{"formula": "Ga-site Fe near the a-Al₂O₃/a-InGa₃Zn₂O₈ interface", "case": "0.4 Å into the amorphous InGa3Zn2O8 from interface 1, at a site bonded to 4 O, Fermi level at the VBM of amorphous InGa3Zn2O8, against bcc Fe and α-Ga", "xc": "HISS", "remark": "one site in one model; includes a wider rearrangement of the stack; not converged with the cell's size; an unsure charge correction; a hybrid's energy for a metal is a doubtful reference; not checked against measurements", "formation energy, charge state +3 [eV]": -4.08, "formation energy, charge state +2 [eV]": -3.09, "formation energy, charge state +1 [eV]": -1.84}
{"formula": "InN", "case": "lanthanum on the indium site (La_In), neutral, 1e20 defects/cm³, averaged over directions", "xc": "HSE06 (partly with r²SCAN force constants) + T-matrix and Boltzmann transport", "remark": "the same calculation in r2SCAN missed its lab check", "κ_lat at 300 K with the defects modeled as pure mass disorder [W m-1 K-1]": 120, "LTC at 300 K with the defect modelled solely by changes in interatomic force constants [W m-1 K-1]": 82.9}
{"formula": "a shorted capacitor of polar (Pca21) Hf0.5Zr0.5O2 (001) between Ti-ended TiN(111) electrodes", "case": "8 cation planes thick, ordered alloy, rock-salt TiN strained to fit the film, abrupt single-domain model, polarization counted from cubic fluorite, with 1/6 O added for each outermost cation at its top interface, polarized toward the top interface", "xc": "PBEsol on r²SCAN+rVV10 geometries", "remark": "not checked against measurements; sensitive to spin", "electric field in the film perpendicular to the interfaces (positive in the polarisation direction) [MV/cm]": -1.0}
{"formula": "B3-type Zn₀.₆₇Mg₀.₃₃O:Ti with cation-site occupancies of 4.17% Ti and 4.17% compensating vacancies", "case": "stress-free, one quasi-random Zn28Mg16Ti2O48 cell", "xc": "DFT (LDA)", "remark": "not checked against measurements", "relative energy (wurtzite phase = 0) [meV per formula unit]": 48.6}
{"formula": "amorphous ZrO2 on amorphous SiO2", "case": "O atom (bonded to 2 Si at 1.71 to 1.76 Å and 1 Zr at 2.17 Å; 1.5 Å from the defect's centre; 0.7 Å into the amorphous SiO2 from the interface) at an O vacancy (charge +2; 0.3 Å into the amorphous ZrO2 from the interface) in a stack", "xc": "PBEsol ΔSCF on HSE06 geometries", "remark": "atoms' shifts narrowly missed their lab check; one small model of the interface; includes a wider rearrangement of the stack; atoms move off their sites; includes this model's interface dipole", "core-level shift (CLS) of O 1s from its mean binding energy inside the pristine (defect-free) amorphous ZrO₂ [eV]": 3.44, "O 1s binding energy shift due to initial-state effects, relative to the line averaged over the interior of the amorphous ZrO₂ before the defect is introduced [eV]": 2.26, "O 1s CLS, screening part (ref. mean line inside defect-free a-ZrO₂) [eV]": 1.18}
{"formula": "ZnO", "case": "hydrogen in an interstitial position complexed with indium on the zinc site (Hᵢ–In_Zn), net spin 1 μB at charge +1 and 0 μB at charge 0, in a metastable form at charge 0", "xc": "hybrid DFT (HSE06)", "remark": "one charge is never the lowest (negative U); the pair isn't bound at some charges", "donor level (+/0) above E_v [eV]": 2.35, "donor level (+/0) below E_c [eV]": 0.20}
{"formula": "In₂O₃ in the amorphous phase", "case": "O atom (bonded to 4 In; 2.62 Å from the defect) at an O vacancy holding one H (charge +1; as H on metal; the missing O was bonded to 4 In; nearest metals In at 2.2 Å, In at 2.3 Å, In at 2.3 Å, In at 2.6 Å and In at 3.9 Å)", "xc": "DFT (r2SCAN)", "remark": "such values missed their lab check; a learned potential made the glass", "¹⁷O quadrupole coupling constant (C_Q) [MHz]": -2.50, "asymmetry parameter η of the electric field gradient tensor": 0.30}
{"formula": "bare W(110)", "case": "band of the C-H stretch of CH bonded to two C and W (mixed with the C-H stretch of CH bonded to two C and two W; the 3rd highest in wavenumber of 3 such; one mode per cell) at the reacting site after the step aniline → NHPh* + H* (aniline dissociates at a bond to H), 1.1 nm² cell", "xc": "DFT-PBEsol", "remark": "not checked against measurements; the product may have lower forms", "absolute IR intensity A per cell (E-field perpendicular to the surface) [km/mol]": 0.1}